Calculated properties

At the r²SCAN level, CuZr3P8O28 (P1, no. 1) (remark: the magnetic order is undecided) shows a magnetization M of 0.07 μB/atom.

At the the study of adsorption in HSE06+D4 (starting from r²SCAN+rVV10's structures) level, the (0 1 0) surface plane of InLa3Te6 (Pnnm, no. 58) shows a HSE06+D4 adsorption energy of sulfur of -1.19 eV.

At the r²SCAN level, the (100) surface of Bi16O16(SO3)7(SeO3) (P1) shows a surface formation energy of 0.47 J m-2.

At the the study of doping limits (r²SCAN+rVV10, against HSE06's band edges) level, Hg2CdSeS2 (Cmc21) shows an n-type doping limit below the CBM of -0.66 eV, a p-type Fermi level limit above Ev of 0.09 eV and a doping limit (lesser of n-type and p-type) of -0.66 eV.

At the DD-r²SCANH with spin-orbit coupling level, CaSiAsP (I212121) shows a calculated band gap of 1.98 eV.

According to r²SCAN, the (001) surface of Bi16TiO19(SO3)7 (P1) (remark: may be polar) has a surface formation energy of 0.51 J m-2.

At the r²SCAN level, Ti8O13 (R-3, no. 148) shows an OH adsorption free energy of -0.55 eV.

Measurements on Pb2O(CO3) (P212121) find a formation enthalpy of -920.5 kJ/mol (298 K). According to r²SCAN+rVV10, shannonite (dilead oxycarbonate) has a formation energy per atom of -1.48 eV per atom.